[SCAN] germanium selenide (GeSe) (P63/mmc, #194) (remark: doubtful: it includes the strain energy of another functional's geometry): energy relative to the Pnma structure = 82.45 meV/atom
[WC] tetragonal strontium zirconate (I4/mcm, #140) (remark: doubtful: it includes the strain energy of another functional's geometry): energy relative to the Pnma structure = 11.45 meV/atom
[GGA-PBE] nickel monosilicide (NiSi) (Pmmn, #59) (remark: doubtful: it includes the strain energy of another functional's geometry): energy relative to the Pnma structure = 46.24 meV/atom
[SCAN] AgTe (Fm-3m, #225) (remark: doubtful: it includes the strain energy of another functional's geometry): energy relative to the Pnma structure = 34.21 meV/atom
[PET-OMat-S (machine-learned potential)] palladium monogermanide (PdGe) (P63/mmc, #194), starting model isostructural with NiAs: energy relative to the Pnma structure = 73.83 meV/atom
[DFT-LDA] tin monosulfide (SnS) (P63mc, #186) (remark: doubtful: it includes the strain energy of another functional's geometry): energy relative to the Pnma structure = 212.9 meV/atom
[DFT-LDA] rock-salt GeS (Fm-3m) (remark: doubtful: it includes the strain energy of another functional's geometry): energy relative to the Pnma structure = 18.00 meV/atom
[r2SCAN+rVV10] KTaO3 (Pm-3m), started as P4/mbm (remark: doubtful: it includes the strain energy of another functional's geometry): energy relative to the Pnma structure = -307.9 meV/atom
[r2SCAN+rVV10] titanium dioxide(B) (remark: doubtful: it includes the strain energy of another functional's geometry): energy relative to the Pnma structure = -106.7 meV/atom
[SCAN] indium oxide (In2O3) (Pbcn, #60) (remark: doubtful: it includes the strain energy of another functional's geometry): energy relative to the Pnma structure = -185.3 meV/atom
[GGA-PBEsol] hexagonal barium hydride: energy relative to the Pnma structure = 10.40 meV/atom
[SevenNet-0 (machine-learned potential)] α-CsPbI3 (Pm-3m): energy relative to the Pnma structure = 56.44 meV/atom